Within r²SCAN with HSE06 band edges, Ni at a substitutional site (Ni_C) in cubic diamond (C) (remark: such peaks were too low in GaN; this method missed its lab check on levels) is found to have an Eem (radiative e⁻ capture, initial charge +1) of 3.22 eV.

Within ωB97M-V//r²SCAN+rVV10, the etch step (*Si)SiCl3 + HCl(g) → *SiH + SiCl4(g) (HCl breaking the last Si-Si back bond; once the site has reacted with 2 HCl) on mono-H-terminated Si(111), one H per top-layer Si (surface area of 1.15 nm² per cell) (remark: not checked against measurements; a better way to the gas may need less; other bonds change too; the product probably lies well above its usual form) is found to have a desorption energy (E_des) of the gas-phase product of 0.41 eV.

Within GGA-PBEsol, Cu self-diffusion along the Σ7 (111) twist grain boundary in fcc Cu (remark: the same calculation in r2SCAN missed its lab check) is found to have an activation enthalpy of diffusion in the [3-2-1] direction, including any defect formation enthalpy of 1.51 eV, an activation enthalpy of diffusion in the [14-5] direction, including any defect formation enthalpy of 1.51 eV and an activation energy in the easiest direction minus the bulk value of -0.56 eV.

Within GGA-PBEsol, polar orthorhombic (Pca21) ZrO2 with Sc on 3.12% of the cation sites and Cl on 1.56% of the anion sites (stress-free, one quasi-random Zr31ScO63Cl cell) (remark: not checked against measurements) is found to have a Hill average of the bulk modulus, KH of 199 GPa and a Hill-averaged shear modulus of 100 GPa.

Within r²SCAN+rVV10, the etch step (*N)2(*NH)Si(NH2) + HCl(g) + H2O(g) → (*N)2(*NH)SiCl + H2O(g) + NH3(g) (HCl replacing NH2, with H2O as the proton's relay) on β-Si3N4(0001) surface with 6.0 NH2 and 6.0 NH groups per nm² (surface area of 1.50 nm² per cell) is found to have a d(Si–Cl) of the new bond in the product of 2.11 Å.

single Sb atom on suspended h-BN monolayer containing one Stone-Wales (5-7-7-5) defect (adatom site after deposition from below) was studied in r²SCAN+rVV10 (remark: this method missed its lab check; the atom heals the defect), where its height above the mid-plane of the sheet equals -2.50 Å.

Within ωB97X-D3(BJ), gaseous HfCp(NH2)⁻ (doublet, anion of: amido(cyclopentadienyl)hafnium) is found to have a Hirshfeld charge on Hf of -0.09 e, a charge on the Cp moiety from Hirshfeld population analysis of -0.55 e, a sum of Hirshfeld atomic charges in the amido ligand of -0.36 e, an integrated spin density on the Hf atom (Hirshfeld partitioning) of 0.79, a sum of Hirshfeld atomic spin populations over the Cp ligand of 0.23 and a Hirshfeld Nα − Nβ for the amido ligand of -0.01.

the SiF2I2* → SiF2I* + I* step on the Si-terminated IrSi(011) slab (axes b < a < c) was studied in harmonic transition-state theory on r²SCAN+rVV10//rev-vdW-DF2 (remark: the same calculation in rev-vdW-DF2 missed its lab check on barriers), where its base-10 logarithm of the forward reaction rate constant in s⁻¹ at 200 °C equals 10.2, its base-10 logarithm of the forward reaction rate constant in s⁻¹ at 300 °C equals 10.7, its base-10 logarithm of the forward reaction rate constant in s⁻¹ at 400 °C equals 11.0, its log10 of the site-normalized backward rate constant in s⁻¹ at unit coverages, 300 °C equals -7.7 and its log10 of the reaction probability per gas-surface collision at 300 °C equals -0.6.

the reaction Al(N(CH3)2)I* → Al(N(CH3)2)* + I* on Al-terminated Al3Ta(110) was studied in harmonic transition-state theory on optB88-vdW//rev-vdW-DF2 (remark: the same calculation in rev-vdW-DF2 missed its lab check on barriers), where its base-10 logarithm of the forward reaction rate constant in s⁻¹ at 200 °C equals 5.4, its base-10 logarithm of the forward reaction rate constant in s⁻¹ at 300 °C equals 6.6, its base-10 logarithm of the forward reaction rate constant in s⁻¹ at 400 °C equals 7.4 and its log10 of the site-normalized backward rate constant in s⁻¹ at unit coverages, 300 °C equals 12.3.

Within rev-vdW-DF2, SiF3N(CH3)2 on the Si-terminated (111) surface of C54-phase TiSi2 is found to have a ΔZPE_ads of 0.02 eV, a net Bader charge of the adsorbate of -0.01 e, a work-function difference between the surface with and without the adsorbate, one adsorbate per 1.36 nm² of -0.30 eV and a top harmonic vibrational frequency of the adsorbed species of 3021 cm-1.

Within transition-state theory on optB88-vdW//r²SCAN+rVV10, the reaction Mo(CO)6 → Mo(CO)5* + CO* at a full inhibitor layer of butanethiol (bound by BuSH → C4H9S* + ½ H2; 5.9 per nm²) on bare Mo(110) (1.54 nm² cell, gas at 10 Pa) (remark: not checked against measurements; a higher saddle may lie on the way; from a constrained structure, not a true saddle; the inhibitors move aside, over an unknown barrier; the top may be a constrained point on the way into the layer; with estimated vibrations) is found to have an Ea(from adsorbed state, 250 °C) in the Arrhenius rate law of 2.36 eV, a decadic logarithm of the rate coefficient in s⁻¹ for reaction out of the adsorbed state at 250 °C of -12.4 and a log10 of the probability of reaction per gas-surface collision at 250 °C of -25.1.

Within PBE0-D3(BJ), the gas-phase reaction PH2(OEt) → PH3 + MeCHO is found to have an absolute value of the TS imaginary frequency of 1032 cm-1, a TS C-H bond distance (cleaving bond) of 1.307 Å, a TS P-O bond distance (cleaving bond) of 1.996 Å and a transition-state P-H bond length (bond being formed) of 1.595 Å.

the protonolysis channel of the gas-phase ScCl3 + (CH3)3CNH2 reaction leading to Sc((CH3)3CNH)Cl2 + HCl was studied in collision-limit rate theory on PW6B95-D3(BJ)//ωB97X-D3(BJ) (remark: the same calculation in ωB97M-V missed its lab check on rates; no saddle was found, and the real rate may be far lower; the pair may be trapped as a complex), where its log10 of an upper limit on the rate constant (cm³ molecule⁻¹ s⁻¹) at 100 °C in the high-pressure limit equals -22.7, its log10 of an upper limit on the rate constant (cm³ molecule⁻¹ s⁻¹) at 200 °C in the high-pressure limit equals -20.1, its log10 of an upper limit on the rate constant (cm³ molecule⁻¹ s⁻¹) at 300 °C in the high-pressure limit equals -18.4 and its log10 of an upper limit on the rate constant (cm³ molecule⁻¹ s⁻¹) at 400 °C in the high-pressure limit equals -17.3.

Within LAK on r²SCAN geometries, a Zn atom (bonded to 4 O; 2.95 Å from the defect) at an O vacancy holding two H (charge +2; as one H on metal and a hydroxyl; the missing O was bonded to 3 In; nearest metals In at 2.1 Å, In at 2.2 Å, In at 2.9 Å, Zn at 3.5 Å and In at 3.6 Å) in indium zinc oxide (amorphous, 1 In per 5 Zn) (remark: such values missed their lab check; a learned potential made the glass) is found to have a ⁶⁷Zn quadrupole coupling constant (C_Q) of 33.3 MHz.

gaseous IrH(CO)4 (10 Pa in 100 Pa of N2) was studied in unimolecular rate theory on CCSD(T)//PBE0-D3(BJ) (remark: the same calculation in ωB97M-V missed its lab check on main-group rates), where its log k upper limit (base 10, k in s⁻¹) for total one-step unimolecular decomposition at 100 °C equals 2.9, its log k upper limit (base 10, k in s⁻¹) for total one-step unimolecular decomposition at 200 °C equals 4.7, its log k upper limit (base 10, k in s⁻¹) for total one-step unimolecular decomposition at 300 °C equals 5.6 and its log k upper limit (base 10, k in s⁻¹) for total one-step unimolecular decomposition at 400 °C equals 6.1.

One HCl molecule in H12Si108 model of a-Si:H with 10% H (at rest in the deepest energy well of a single cell, centered 2.52 Å from the closest atom of the undisturbed matrix, with a closest contact of 2.56 Å between Cl and H) was studied in r²SCAN+rVV10 (remark: a learned potential made the glass; for the intact gas, which may also react with the glass), where its QTAIM charge of the molecule equals -0.06 e, its intramolecular bond length equals 1.297 Å, its maximum host-atom displacement equals 0.09 Å and its glass-network distortion energy ΔE_dist equals 0.02 eV.

the reaction IrCp(CO)2(g) + 1/2 chd(g) → Ir(s) + 1/2 C6H6(g) + CpH(g) + 2 CO(g) (chd: 1,3-cyclohexadiene) was studied in ωB97M(2) with measured sublimation enthalpies (remark: the same calculation in ωB97M-V missed its lab check), where its enthalpy of reaction at 298 K equals 1.44 eV.

Within ωB97M-V/SMD//B3LYP-D4 with no outer waters and a literature proton hydration energy, the aqueous-phase conversion of [Al(C10H12N2O8)]⁻ to [Al(C10H12N2O8)(OH)]²⁻ that consumes H2O and liberates H⁺ (ligand, in any protonation state: ethylenediaminetetraacetate) (remark: this method missed its lab check; the method's mean absolute error on like measurements is 4.1 log units) is found to have an acid dissociation constant (pKa) at 25 °C of 11.4 and a ΔG°_rxn(25 °C) of 65.1 kJ mol⁻¹.

Within PBEsol on r²SCAN geometries, Al on Co's site in CoSi2 (Fm-3m) (remark: not checked against measurements) is found to have a solution energy of Al relative to bulk Al and bulk Co of 2.57 eV.

the gas-phase reaction CH3C(CH2)CH3 → CH3C(CH2)CH2 + H was studied in rev-vdW-DF2//PBE0-D3(BJ), where its ΔH_298K of reaction equals 364.6 kJ mol⁻¹.

Within r²SCAN-D4//ωB97X-D3(BJ), the gas-phase dissociative ionization e⁻ + GaMe2(PH3) → GaMe2 + PH3⁺ + 2 e⁻ (remark: not checked against measurements) is found to have a 0 K thermochemical threshold energy of 10.07 eV.

layered hexagonal GaN alloyed with Sc (50% of the cation sublattice), flat layers imposed (wz (0001) in-plane lattice, ε∥ = -3%, 1 SQS, Ga24Sc24N48) was studied in HSE06 on r²SCAN+rVV10 geometries (remark: not checked against measurements), where its VBM relative to the wurtzite film's VBM (anion-aligned) equals 1.00 eV and its bottom of the conduction band relative to that in the wurtzite film after aligning at the anion sites equals -0.42 eV.

Within vdW-DF2, 3-hexyne adsorbed on bare W(110) (adsorbed as the whole molecule, 0.88 per square nanometre) (remark: the same calculation in r2SCAN+rVV10 missed its lab check) is found to have an E_slab+ads − E_slab − E_ads,free of -3.00 eV.

N on C's site next to S on C's site in 4H-SiC (P63mc) (4H polytype, charge +1, Cs symmetry) was studied in RPBE at r²SCAN's lattice, where its mean bond length d_N–Si from the defect N to its 3 nearest Si atoms (96-atom host supercell, 1×1×1 k-mesh) equals 1.858 Å.

Sn on Ge's site in rutile GeO2 (P42/mnm) (neutral) was studied in r²SCAN, where its minimum principal value of the onsite force-constant tensor Φii of the tin atom equals 25.5 eV/Å², its middle eigenvalue of the on-site force-constant matrix of Sn equals 32.0 eV/Å² and its Sn self-force constant along the stiffest principal axis equals 46.1 eV/Å².

Mo replacing B (Mo_B) in cubic BP (defect density 1e20 cm-3, +1 charge state, 2 unpaired spins, electron-phonon scattering not included) was studied in r²SCAN + T-matrix and Boltzmann transport (remark: this method missed its lab check on dopants that give free carriers; leaves out scattering by the defect's spin or reorientation), where its reduction in lattice thermal conductivity at room temperature equals 73 % and its additional thermal resistivity at room temperature equals 5.8 m K/kW.

Within r²SCAN, wurtzite ZnO containing 16.7 at.% magnesium relative to total cations ((0001) layer biaxially strained by 0%, one Zn40Mg8O48 quasirandom cell, no configurational averaging) (remark: not checked against measurements) is found to have an a-axis lattice parameter of 3.241 Å and a c-axis lattice constant of 5.195 Å.

Within ωB97X-D3(BJ), gaseous TiOCl⁻ (triplet, anion of: chlorooxotitanium) is found to have a Hirshfeld charge on Ti of -0.02 e, a Hirshfeld charge on O of -0.56 e, a Hirshfeld charge on Cl of -0.42 e, an integrated spin density on the Ti atom (Hirshfeld partitioning) of 1.99, an integrated spin density on the O atom (Hirshfeld partitioning) of -0.03 and an integrated spin density on the Cl atom (Hirshfeld partitioning) of 0.04.

Within HSE, Ta replacing B (Ta_B) in h-BN (P63/mmc) (remark: spin-orbit coupling matters here, and is left out; less sure for a partly filled d or f shell; the host's gap may be too narrow) is found to have a trap level Et − Ev (2+/1+) of 1.98 eV, a trap depth Ec − Et (2+/1+) of 3.54 eV, a trap level Et − Ev (1+/0) of 3.11 eV, a trap depth Ec − Et (1+/0) of 2.41 eV, a trap level Et − Ev (0/1-) of 4.41 eV and a trap depth Ec − Et (0/1-) of 1.10 eV.

Within harmonic transition-state theory on optB88-vdW//rev-vdW-DF2, Ni–ligand bond scission in Ni(CH3C(O)CHC(CH2)O)* forming Ni* and CH3C(O)CHC(CH2)O* on NiSi2(111) with Si termination (remark: the same calculation in rev-vdW-DF2 missed its lab check on barriers; the saddle has no imaginary mode on a rigid slab; the surface itself rearranges; the barrier may be too low, as DFT didn't follow the whole path; an earlier saddle may be higher) is found to have a base-10 logarithm of the forward reaction rate constant in s⁻¹ at 200 °C of 2.6, a base-10 logarithm of the forward reaction rate constant in s⁻¹ at 300 °C of 4.2, a base-10 logarithm of the forward reaction rate constant in s⁻¹ at 400 °C of 5.4 and a log10 of the site-normalized backward rate constant in s⁻¹ at unit coverages, 300 °C of 5.2.

polar Pca2₁ ZrO2 containing Sc on 6.25% of cation sites together with compensating O-site vacancies on 1.56% of O sites ((001) film, +1% biaxial strain, Zr30Sc2O63 SQS cell, homogeneous polarization switching with polar and spacer layers interchanged) was studied in HSE06 on r²SCAN+rVV10 geometries (remark: not checked against measurements), where its ΔEsw (switching barrier) equals 32.9 meV per formula unit.

Au vacancy in AuAl (P21/m) (the 2e Au site whose nearest neighbor is Al at 2.61 Å, cell with β = 92°) was studied in RPBE + defect scattering theory (remark: not checked against measurements), where its direction-averaged residual resistivity per atomic percent in the dilute limit equals 7.07 μΩ cm per at.%.